Computed values

Q: What does transition-state theory on ωB97M-V//r2SCAN+rVV10 give for the reaction Ru(tmm)(CO)3 → RuC7H6O3* (in which the surface's O-H bond parts; Ru(tmm)(CO)3 = tricarbonyl(trimethylenemethane)ruthenium) on m-HfO2(-111) with surface hydroxyls present as bridging OH (2.3 nm⁻²) and terminal OH (2.3 nm⁻²) (1.31 nm² supercell, gas pressure 10 Pa) (remark: r2SCAN+rVV10 missed its lab check on sticking probabilities; the product can fall back, so it assumes a further step that takes 1 s)?
A: The log10 of the net rate per site in s⁻¹, ignoring competing reactions (150 °C) is -5.9, the log10 of the net rate per site in s⁻¹, ignoring competing reactions (250 °C) is -7.7, the log10 of the net rate per site in s⁻¹, ignoring competing reactions (350 °C) is -8.9 and the log10 of the net rate per site in s⁻¹, ignoring competing reactions (450 °C) is -9.7.